DFT results

formula, space group, case, functional, remark, result
CuPt-ordered In2AsSb, -, "Sn-on-Sb substitution (Sn(Sb)), 1 out of 7", r²SCAN, -, lattice parameter a 4.462 angstrom; lattice constant c 22.16 angstrom; average distance from the impurity site to the 4 nearest atoms 2.766 angstrom; volume change per atom -0.050 %
W4BO, "I-4m2, no. 119", "(100) surface plane, film 4.4 angstroms in thickness", RPBE, doubtful: it includes the strain energy of another functional's geometry, surface energy 1.76 J/m2
K2AgBiSb2, P-4m2, -, GGA-PBEsol, -, lattice parameter a 4.903 angstrom; lattice constant c 8.234 angstrom
Cs4PF, "Pmn2_1, no. 31", -, GGA-PBEsol, -, computed band gap E_g 0.00 eV